Computed values

When Ba3Fe2O7 [I4/mmm] is calculated with r2SCAN+U, the density is 6.30 g/cm³, the energy above competing phases is 19 meV/atom and the states at Fermi level is 0.18 per eV per atom.
When tetragonal Fe5Mn3 [No. 123] is calculated with r²SCAN, the volume is 12.5 Å³ per atom.
We ran r²SCAN on hexagonal Be3Pd2La [No. 191] (remark: the magnetic order is undecided) and found that its magnetic moment is 0.09 μB per atom.
When Cu2O(SO4) [P-1] is calculated with HSE06, the band gap by HSE06 is 3.51 eV.
We ran r²SCAN on NaCaVF5 [C2/m] and found that its magnetic moment is 0.00 μB per atom.
We ran r²SCAN on rhombohedral Tc2LaNaO6 [No. 155] and found that its volume is 11.9 Å³ per atom.
When monoclinic CoCrO5P [No. 12] is calculated with r2SCAN+U, the magnetic moment is 0.00 μB per atom.
We ran HSEsol on trigonal AlNaTe2 [No. 152] and found that its theoretical band gap is 2.91 eV.